Task: estimate the r2SCAN+rVV10 result for the reaction GeH3C4H9(g) → GeH2C4H9* + H* (dissociative adsorption) at neighbouring atoms of two dimers in one row (bare Si and bare Si) on adsorbate-free Si(001)-(2 × 1) (2.36 nm² cell).
Answer: change in the cell's outward dipole (at the transition state, from the surface before the step) 0.48 e Å, Hirshfeld charge of the reacting Ge atom (at the transition state) 0.30 e and Hirshfeld charge of the reacting H atom (at the transition state) -0.07 e

Task: estimate the r2SCAN meta-GGA result for the H-decorated V_O near the interface between amorphous Al₂O₃ and the (-201) face of β-Ga₂O₃ (0.7 Å into the amorphous Al2O3 from interface 2) (remark: one site in one model; shallow levels aren't counted; the passivant doesn't stay bonded at the defect; its depth differs with its charge).
Answer: stable charge with the Fermi level at the VBM of β-Ga2O3 3 e and stable charge with the Fermi level at the CBM of β-Ga2O3 1 e

Task: estimate the transition-state theory on r2SCAN+rVV10 result for isolated Al(ads) at step B (triangular microfacet) of Ir(111) (remark: this method missed its lab check on barriers; the program warned about an electronic state; the prefactor is assumed, and may be tenfold off).
Answer: rate per path of descending the step by exchange (25 °C) 20 s⁻¹, rate per path of descending the step by exchange (100 °C) 3800 s⁻¹, rate per path of descending the step by exchange (250 °C) 1.5e+06 s⁻¹ and rate per path of descending the step by exchange (400 °C) 4.3e+07 s⁻¹

Q: What does harmonic transition-state theory on optB88-vdW//rev-vdW-DF2 give for the elementary step CH₃CH₂I(ad) → CH₃CHI(ad) + H(ad) on acac-modified Rh(111) (ligand density 1.9 nm⁻²) (1.57 nm² cell, acac: acetylacetonate) (remark: the same calculation in rev-vdW-DF2 missed its lab check on clean surfaces' barriers)?
A: The log10 of the forward rate constant in s⁻¹ (200 °C) is 3.2, the log10 of the forward rate constant in s⁻¹ (300 °C) is 4.7, the log10 of the forward rate constant in s⁻¹ (400 °C) is 5.8 and the log10 of the backward rate constant in s⁻¹ (300 °C, per site at unit coverages) is 5.7.

Q: What does HSE06+rVV10 on r2SCAN+rVV10 geometries give for isolated Zr atom on defective free-standing ML GaS (one V_S, upper face) (remark: not checked against measurements; may not be converged; leaving the opening costs more; a lower state that displaces an atom of the sheet isn't counted)?
A: The barrier to pass through the sheet from its deepest site is 1.61 eV.

Task: estimate the r2SCAN on HSE06 geometries result for Ti on Ga's site next to interstitial H in beta-Ga2O3 [C2/m] (charge +1, spin 1/2, on the Ga site with 6 O at a mean 2.00 Å, about C1 symmetry, nucleus: Ti with 6 O at 1.95 to 2.21 Å, part of the defect and with the most spin) (remark: transition-metal guests' couplings missed their lab check; the orbital term is left out, and may be large; in a test radical the isotropic part was over 25% off the all-electron value).
Answer: axial ⁴⁷Ti hyperfine coupling b (A∥ = a + 2b) 16.5 MHz

Q: What does LAK on r2SCAN geometries give for InAs (F-43m) at a substitutional Sc doping level of 5.6×10²⁰ cm⁻³ (In-site dopant fraction x = 3.12%) (periodic array of neutral dopants, at the undoped r2SCAN+rVV10 lattice, no spin-orbit coupling) (remark: not checked against measurements)?
A: The number of free carriers per dopant in the host's bands is 0.00.

Task: estimate the HISS result for O-site vacancy in 2:1 In:Zn amorphous oxide (cation atomic ratio) (168-atom sample no. 3) (remark: a learned potential made the glass; not checked against measurements; corrected for the glass's own relaxation).
Answer: transition level below conduction band (+2/0, between each charge's most stable site) -0.32 eV

Q: What does ωB97M-V/SMD//B3LYP-D4 with 12 explicit outer waters give for [Cd(C₃H₂O₄)₂(H₂O)₃]²⁻ in aqueous solution (octahedral, singlet, ligand bound by 3 carboxyl O; ligand, in any protonation state: malonate) (remark: a structure keeps a stray imaginary mode)?
A: The total intrinsic atomic orbital charge on the outer waters is -0.45 e.

Task: estimate the HSE06 hybrid DFT result for the O-Y pair (Oᵢ–Y_{Al}) in sapphire (Al₂O₃) (charge -1, spin 1/2, about C1 symmetry, nucleus: Y with 7 O at 2.09 to 2.30 Å, part of the defect, 3.87 Å from the atom with the most spin) (remark: this charge is never the stable one; the isotropic part lacks core polarization).
Answer: isotropic ⁸⁹Y hyperfine coupling a -9.46 MHz and axial ⁸⁹Y hyperfine coupling b (A∥ = a + 2b) -2.24 MHz

Task: estimate the rev-vdW-DF2 result for an ordered monolayer of the alcohol C18H38O (R-OH → RO* + H*, R = octadecyl, H* on a surface anion) on bare rutile SnO2(110) (2.33 molecules per nm², 1 per cell) (remark: sensitive to the slab's thickness).
Answer: number of gauche bonds in the tails 0 per cell, mean number of bonds to the surface 1 per molecule and bond length from the molecule's O to the surface's Sn 2.05 Å

Task: estimate the rev-vdW-DF2 result for W_Ni in NiAl(100) (Al-terminated, site depth 4.3 Å) (remark: this method missed its lab check on pure metals; the clean slab may be magnetic).
Answer: substitution energy (W taken from solid W, Ni returned to ferromagnetic solid Ni) 2.60 eV

Q: What does r2SCAN meta-GGA give for Al- and P-codoped o-Hf₀.₅Zr₀.₅O₂ (Pca2₁), Al at 6.25% and P at 6.25% of the cation sublattice (stress-free, one quasi-random Hf14Zr14Al2P2O64 cell, single domain, axis 1 the long one and 3 along the polarization as counted from fluorite) (remark: not checked against measurements)?
A: The piezoelectric constant e31 is -2.86 C/m², the piezoelectric constant e32 is -2.12 C/m², the piezoelectric constant e15 is -0.48 C/m² and the piezoelectric constant e24 is 0.47 C/m².

Task: estimate the r2SCAN meta-GGA result for an O atom (bonded to 2 Ga and 1 Zn; 3.02 Å from the defect) at an O vacancy holding one H (charge +1; as H on metal; the missing O was bonded to 1 In and 2 Ga; nearest metals Ga at 2.1 Å, In at 2.5 Å, Ga at 2.6 Å, Ga at 3.2 Å and Ga at 3.4 Å) in amorphous In-Ga-Zn oxide (In:Ga:Zn = 1:4:1) (remark: such values missed their lab check; a learned potential made the glass).
Answer: quadrupole coupling C_Q of ¹⁷O 4.71 MHz and field-gradient asymmetry η 0.62

Q: What does optB88-vdW//rev-vdW-DF2 give for adsorbed Al(CH₃CH(CH₂)CH₃)2[MeC(NMe)2] on the aluminum/rhodium-terminated (110) surface of RhAl (Me-amd: N,N'-dimethylacetamidinate) (remark: the same calculation in rev-vdW-DF2 missed its lab check on binding energies)?
A: The harmonic free energy of adsorption at 10 Pa (300 °C) is -0.04 eV and the harmonic free energy of adsorption at 10 Pa (400 °C) is 0.31 eV.

Q: What does r2SCAN-D4/SMD//B3LYP-D4 give for the NH₃-promoted aqueous-phase hydrolysis of the Ge-Si linkage in the Ge(OH)₃-SiH₃ cluster representing SiGe (3 further explicit waters, etchant at 1 mol/L, associative path) (remark: this method missed its lab check)?
A: The Gibbs energy of the reactant complex relative to the separated reactants (25 °C) is 12.1 kJ/mol, the Gibbs energy of the first transition state relative to the separated reactants (Ge-O forms and H transfer, 25 °C) is 30.5 kJ/mol, the Gibbs energy of the first intermediate relative to the separated reactants (adduct, 25 °C) is 30.6 kJ/mol, the Gibbs energy of the second transition state relative to the separated reactants (Ge-Si breaks, 25 °C) is 112.9 kJ/mol, the Gibbs energy of the second intermediate relative to the separated reactants (with the bond broken and a new group on the center, 25 °C) is 103.1 kJ/mol and the Gibbs energy of the third transition state relative to the separated reactants (H transfer, 25 °C) is 99.2 kJ/mol.